Computed values

* Au2NiLa2 (space group C2/m), (001) surface, d_slab = 10.5 Å: TASK N(E) within ~0.2 eV of E_F 0.738 states/eV per atom
* Mo3V8 (space group C2/m), (100) surface, d_slab = 10.7 Å: DFT (PBEsol) N(E) within ~0.2 eV of E_F 1.269 states/eV per atom
* BiNbZr2 (space group P4/mmm), (110) surface, d_slab = 7.8 Å: HSE03 N(E) within ~0.2 eV of E_F 0.965 states/eV per atom
* NiGe (space group P4/nmm), (001) surface, 4.8 Å film: DFT (PBEsol) (remark: doubtful) N(E) within ~0.2 eV of E_F 0.299 states/eV per atom
* RaN2 (space group C2/c): hybrid DFT (HSE06) N(E) within ~0.2 eV of E_F 0.335 states/eV per atom
* BiAgSr (space group R-3m), (11-20) surface, d_slab = 5.0 Å: DFT (r2SCAN) N(E) within ~0.2 eV of E_F 0.092 states/eV per atom
* NiLaGe2 (space group Pnma), (001) surface, d_slab = 10.5 Å: r²SCAN+rVV10 N(E) within ~0.2 eV of E_F 0.573 states/eV per atom
* Cu2Ag3 (space group P4/nmm), (101) surface, d_slab = 11.2 Å: DFT (r2SCAN) N(E) within ~0.2 eV of E_F 0.274 states/eV per atom
* Ni4Pd, film, in (110) orientation,, film thickness ~8 Å, {210}-oriented with respect to the parent cubic axes, Fe in place of the outermost Ni: DFT (LDA) N(E) within ~0.2 eV of E_F 1.052 states/eV per atom, spin polarization around the Fermi energy -61.84 %, largest on-site spin moment 3.189 μ_B
* AlZn2Y2 (space group P4/mbm), (100) surface, d_slab = 13.8 Å: WC N(E) within ~0.2 eV of E_F 0.935 states/eV per atom
* MgTaGe (space group P4/nmm), (100) surface, 11.9 Å film: vdW-DF3-opt2 N(E) within ~0.2 eV of E_F 0.557 states/eV per atom
* USb (space group Fm-3m), (001) surface, 9.1 Å film: DFT (r2SCAN) (remark: doubtful: the cell isn't fully relaxed) N(E) within ~0.2 eV of E_F 1.311 states/eV per atom, spin polarization around the Fermi energy 89.11 %, largest on-site spin moment 2.723 μ_B
* ZrMoN (space group P4/nmm), (100) surface, 6.4 Å film: r²SCAN+SOC N(E) within ~0.2 eV of E_F 0.816 states/eV per atom
* Ag5Pt (space group P4/mmm), (110) surface, d_slab = 6.0 Å: rev-vdW-DF2 (remark: doubtful) N(E) within ~0.2 eV of E_F 0.428 states/eV per atom
* Al4CuCo2 (space group I4/mmm), (110) surface, d_slab = 9.8 Å: r²SCAN+rVV10 N(E) within ~0.2 eV of E_F 0.595 states/eV per atom, spin polarization around the Fermi energy -43.80 %, largest on-site spin moment 1.730 μ_B
* ordered La2AsTe0.5S0.5 (space group Imma), (110) surface, d_slab = 9.2 Å: HISS (remark: doubtful) N(E) within ~0.2 eV of E_F 0.267 states/eV per atom
* Zr2ZnAl (space group I4/mmm), (100) surface, 8.6 Å film: hybrid DFT (HSE06) N(E) within ~0.2 eV of E_F 0.730 states/eV per atom
* Al2AgCo (space group I-4m2), (100) surface, d_slab = 5.5 Å: hybrid DFT (HSE06) N(E) within ~0.2 eV of E_F 0.416 states/eV per atom
* GaCuAu2Sc4 (space group R-3m), (11-20) surface, d_slab = 11.7 Å: LDA (VWN) N(E) within ~0.2 eV of E_F 0.894 states/eV per atom
* Zn2IrY8 (space group C2/m), (100) surface, d_slab = 8.4 Å: vdW-DF N(E) within ~0.2 eV of E_F 1.245 states/eV per atom
* La2InGe (space group Amm2), (010) surface, 4.6 Å film: r²SCAN+D3(BJ)-ATM (remark: doubtful) N(E) within ~0.2 eV of E_F 1.025 states/eV per atom
* Co3Zn (space group R-3m), (11-20) surface, 7.5 Å film: DFT (PBEsol) N(E) within ~0.2 eV of E_F 0.958 states/eV per atom, spin polarization around the Fermi energy -64.53 %, largest on-site spin moment 1.850 μ_B
* Mo4TiS8Se2 (space group Cm), 2D sheet, 2-layer: DFT (LDA) N(E) within ~0.2 eV of E_F 0.308 states/eV per atom
* CuPd3 (space group P6_3/mmc), (0001) surface, d_slab = 11.1 Å: BEEF-vdW N(E) within ~0.2 eV of E_F 1.381 states/eV per atom